(101) surface of α-cristobalite SiO2 with a single-silanol density of 4.9 nm⁻², adsorbed product of the step O-HfCl3* + N2H4 → O-HfCl2(NHNH2)* + HCl (earlier: HfCl4 binds at O-H and loses Cl as HCl), surface coverage 0.61 nm⁻² / r²SCAN on r²SCAN+rVV10 geometries (remark: the product may have lower forms) / vacuum level (VL) shift due to the adsorbate, referenced to the adsorbate-free surface: 0.01 eV